Calculated properties

## Co6Zn3Si2Ge [Cmmm], ε_biax = +2% in the (001) plane
r2SCAN results
maximum first-shell bond length around cobalt: 2.845 Å
εzz (z normal to the (001) plane): -2.485 %

## MoCo2 [Immm], ε_biax = +3% in the (001) plane
r2SCAN results
maximum first-shell bond length around cobalt: 2.674 Å
εzz (z normal to the (001) plane): -1.791 %

## CoPdNi4 [Cmmm]
r2SCAN results
maximum first-shell bond length around cobalt: 2.575 Å

## CoSi [Pnma], ε_biax = +2.4% in the (001) plane
r2SCAN results
maximum first-shell bond length around cobalt: 2.367 Å
εzz (z normal to the (001) plane): -1.836 %

## Co2NiAl3 [C2/m], -1.5% biaxial strain in the (001) plane
r2SCAN results
maximum first-shell bond length around cobalt: 2.976 Å
εzz (z normal to the (001) plane): 1.591 %

## Ru2Co2Ni [P2/m], ε_biax = -1% in the (001) plane
r2SCAN results
maximum first-shell bond length around cobalt: 2.639 Å
εzz (z normal to the (001) plane): 0.579 %

## NbCoMo4 [Cmm2], ε_biax = +0.8% in the (001) plane
r2SCAN results
maximum first-shell bond length around cobalt: 2.874 Å
εzz (z normal to the (001) plane): -0.756 %

## CoBiS [Pmn21], ε_biax = +2.25% in the (010) plane
r2SCAN results
maximum first-shell bond length around cobalt: 2.593 Å
εzz (z normal to the (010) plane): -1.723 %

## MnCoPtNi [Pmmm], ε_biax = -1.5% in the (001) plane
r2SCAN results
maximum first-shell bond length around cobalt: 2.625 Å
εzz (z normal to the (001) plane): 1.592 %

## La2CoRh2Ni [C2/m], uniaxial strain ε = +1.6% along [010]
r2SCAN results
maximum first-shell bond length around cobalt: 2.638 Å
average transverse strain: -0.569 %

## LaYCo [Immm], at a pressure of 8 GPa
r2SCAN results
maximum first-shell bond length around cobalt: 2.782 Å
ΔV/V0: -13.48 %

## Zr2CoSi2 [C2/m], uniaxial strain ε = +1.6% along [010]
r2SCAN results
maximum first-shell bond length around cobalt: 2.396 Å
average transverse strain: -0.483 %

## CoGe2 [Cmce], ε_biax = +3% in the (100) plane
r2SCAN results
maximum first-shell bond length around cobalt: 2.507 Å
εzz (z normal to the (100) plane): -2.129 %

## Ca3CoC4 [C2/m], +0.5% biaxial strain in the (100) plane
r2SCAN results
maximum first-shell bond length around cobalt: 1.801 Å
εzz (z normal to the (100) plane): -0.491 %

## CoAgTe4 [P2/m], at 0.5 GPa
r2SCAN results
maximum first-shell bond length around cobalt: 2.596 Å
ΔV/V0: -1.499 %